Computed values

1. SiH3N(CH3)2* scission to SiH2N(CH3)2* + H* on Si-terminated IrSi (011) (axis convention b < a < c) precovered by 7.6 Si nm⁻², slab area 1.57 × 10⁻¹⁴ cm² per cell: RPBE//rev-vdW-DF2 (remark: the clean surface's value is doubtful) difference in gas-referenced transition-state energy between the covered and clean surfaces (covered − clean) 0.52 eV
2. reaction Rh(C2H4)2(acac)* → Rh(C2H4)2* + acac* on Rh(111) precovered with 10.2 Si per nm², 1.57 nm² cell, acac: acetylacetonate: r²SCAN+rVV10//rev-vdW-DF2 (remark: the same calculation in rev-vdW-DF2 missed its lab check on clean surfaces' barriers; the saddle has no imaginary mode on a rigid slab; the surface itself rearranges; the slab's lower magnetic state isn't used) apparent activation energy relative to the gas-phase reactant -4.13 eV
3. an extra Zn atom in amorphous HfO2, charge +2, mean over cells: HSE06 on r²SCAN geometries (remark: not checked against measurements; a learned potential made the glass) migration barrier over 10 Å from the lowest-energy site 2.65 eV
4. α-quartz SiO2 (space group P3221, No. 154), Zr_Si-C_Si pair, energetically preferred configuration in each charge state: DD-r²SCAN (remark: not checked against measurements) relaxation volume in charge state 0 -4.2 Å3, biaxial strain coefficient of the formation energy, (001) plane, tensile strain positive, charge state q = 0 9 meV/%, strain derivative of the defect formation energy for uniaxial stress along [100] (tensile strain positive), charge state 0, minimum over defect orientations -46 meV/%, strain sensitivity of the defect formation energy under [100] uniaxial tensile stress, signed maximum over orientations (q = 0) 88 meV/%
5. (-111) surface of HfF4, ligand transfer F* + AlCl(CH3)2 → Cl* + AlF(CH3)2, which hands Cl to a top Hf atom (originally bonded to 6 F), periodic surface cell, 1.78 nm² in area: rev-vdW-DF2//r²SCAN+rVV10 (remark: not checked against measurements) adsorption energy before reaction (negative if bound) -1.37 eV, reaction energy from the separated reactants to the separated products -0.01 eV, reaction energy to the adsorbed products, referenced to the separated reactants, excluding desorption -1.29 eV, ΔE_des of the gaseous product 1.27 eV
6. rearranged form of fluorinated β-Ga2O3(010), with terminal F and bridging F, recoil ejection of GaF from the surface, outward-normal kick to the whole GaF group incl. shared ligands, 2 Ga-O, 3 Ga-F and 1 F-Ga bonds to the surface, Ga 1.57 Å below the highest atom, 1.37 nm² cell, 0 K, one trajectory, 14.49 eV recoil, departing fragment = kicked atoms plus ligands that stayed on them, minus any that broke away: r²SCAN molecular dynamics restoring force on the departing fragment at 112.87 fs 0.62 eV/Å, restoring force on the departing fragment at 143.93 fs -3.58 eV/Å, restoring force on the departing fragment at 164.51 fs 0.56 eV/Å, restoring force on the departing fragment at 185.03 fs 2.84 eV/Å, restoring force on the departing fragment at 211.72 fs 0.68 eV/Å
7. bilayer of a-HfO2 on top of a-InGaZnO4, O vacancy (charge +2; 6.3 Å into the amorphous InGaZnO4 from the interface; nearest its centre are O at 2.6 Å, Ga at 2.6 Å and O at 2.7 Å) in a stack: PBEsol on HSE06 geometries (remark: atoms' shifts narrowly missed their lab check; one small model of the interface; includes a wider rearrangement of the stack; atoms move off their sites) initial-state O 1s binding energy shift due to the defect, for a single atom 3.0 Å from the defect centre 0.70 eV, defect-induced O 1s BE shift without final-state effects (one atom 3.1 Å from the defect center, lower signed value of the 2 site types there) 0.17 eV, mean defect-induced chemical shift of the oxygen 1s binding energy (initial state, 2 atoms, higher-valued of 2 environments at 3.1 Å from the defect centre) 0.62 eV, initial-state In 3d binding energy shift due to the defect, for a single atom 3.3 Å from the defect centre 0.51 eV, defect-induced O 1s BE shift without final-state effects (one atom 3.3 Å from the defect center, lower signed value of the 2 site types there) -0.13 eV, defect-induced O 1s XPS binding energy shift in the initial-state approximation for the one atom of the higher-valued of 2 types located 3.3 Å from the center of the defect 0.07 eV
8. gaseous GaMe2(SiCl3), name: dimethyl(trichlorosilyl)gallium: binary-encounter-Bethe (BEB) theory on G0W0 levels//ωB97X-D3(BJ) (remark: not checked against measurements) Maxwellian EII rate coefficient at kT_e = 2 eV 4.9e-16 m³/s, Maxwellian EII rate coefficient at kT_e = 3 eV 4.4e-15 m³/s, Maxwellian EII rate coefficient at kT_e = 5 eV 3.1e-14 m³/s, Maxwellian EII rate coefficient at kT_e = 10 eV 1.6e-13 m³/s
9. W occupying an interfacial Ti site in the coherent C54 TiSi2(001)/O-terminated α-quartz SiO2(0001) heterostructure, area per solute 0.59 nm², commensurate at 1:1 surface cells, twist angle of 0.1°, in-plane strains of -2.9% and -3.4% in SiO2, lattice axes labelled a < b < c: RPBE (remark: the same calculation in r2SCAN missed its lab check; an idealized interface, with no sites tried inside the SiO2; the conductor would break within itself first; the fracture surfaces are metastable; the bare oxygen-rich face may have a lower form) Δ(2γ_int) per solute atom in the Rice-Wang model, solute on the TiSi2 fracture surface (negative = embrittling) -0.24 eV
10. baddeleyite-type HfO2, Cd_Hf, charge -1, spin 1/2, about C1 symmetry, nucleus: Hf with 7 O at 2.04 to 2.25 Å, 2.13 Å from the atom with the most spin: PBEsol on HSE06 geometries (remark: this charge is never the stable one) atomic spin population (Voronoi partitioning) -0.006 electrons
11. amorphous In-Ga-Zn oxide (In:Ga:Zn = 1:4:1), O atom (of a hydroxyl; neighbours Ga at 2.02 Å (which has 5 O), In at 2.17 Å (6 O), Zn at 2.23 Å (4 O); H at 0.969 Å; 0.97 Å from the defect) at interstitial H (charge -1; as a hydroxyl; nearest metals Ga at 2.5 Å, Zn at 2.7 Å, In at 2.7 Å, Ga at 3.0 Å and In at 3.0 Å): DFT-r2SCAN (remark: such values missed their lab check; a learned potential made the glass; it may ionize in a larger cell; metals trap two of the electrons, and in HSE06 such forms are almost never as stable as charge +1; includes a lasting rearrangement of the glass) oxygen-17 quadrupolar coupling C_Q -6.33 MHz, asymmetry parameter η of the electric field gradient tensor 0.25
12. H2O2* → 2 OH* on CH2CHCH2-precovered Ir(111) (2.9 CH2CHCH2/nm²), slab area 1.03 × 10⁻¹⁴ cm² per cell: harmonic transition-state theory on r²SCAN+rVV10//rev-vdW-DF2 (remark: the same calculation in rev-vdW-DF2 missed its lab check on clean surfaces' barriers; any barrier to entering the layer is left out) log10(reaction probability per collision from the gas) at 300 °C, site blocking by the layer ignored 0.0
13. hydroxylated (0001) surface of hexagonal La2O3 with 10.0 OH groups per nm², F atom (bonded to 3 La of the surface) of reacted ClF3 (split into ClF2 (on La) and F (on La)), coverage = 0.83/nm2: PBEsol ΔSCF on r²SCAN+rVV10 geometries (remark: not checked against measurements; one of several forms of this termination; the surface is metastable, as it has a lower form; other products may be lower; a little less sure, as it converged slowly) E_B(F 1s) minus mean E_B of the 3 F bonded to Cl in gaseous ClF3 -5.68 eV
14. solid Ta(iPr-amd)(C5Me5)(NtBu), molecular lattice, space group P212121, primitive-cell Z = 4: rev-vdW-DF2 mass per unit volume 1.505 g cm⁻³, smallest of the lattice parameters a, b and c 9.036 Å, median(a, b, c) 14.744 Å, maximum cell length 17.514 Å
15. Hf0.5Zr0.5O2 (polar orthorhombic Pca2₁) doped with Ho on 12.5% of the cation sublattice and charge-balanced by vacancies on 3.12% of O sites, unstressed, one Hf14Zr14Ho4O62 SQS, uniform polarization inversion, SA-type oxygen displacement across the cation planes, Pbcm structure on the path: DFT-r2SCAN (remark: the same calculation in r2SCAN+rVV10 missed its lab check; real films switch at far lower fields) E_c,int from the path's maximum slope, forward direction 22.5 MV/cm, intrinsic coercive field from the maximum slope of the switching path, backward 29.8 MV/cm
16. gaseous SnH2(C2H4), name: (ethylene)dihydridotin: binary-encounter-Bethe (BEB) theory on G0W0 levels//ωB97X-D3(BJ) (remark: not checked against measurements) Maxwellian EII rate coefficient at kT_e = 2 eV 8.9e-16 m³/s, Maxwellian EII rate coefficient at kT_e = 3 eV 5.2e-15 m³/s, Maxwellian EII rate coefficient at kT_e = 5 eV 2.5e-14 m³/s, Maxwellian EII rate coefficient at kT_e = 10 eV 1e-13 m³/s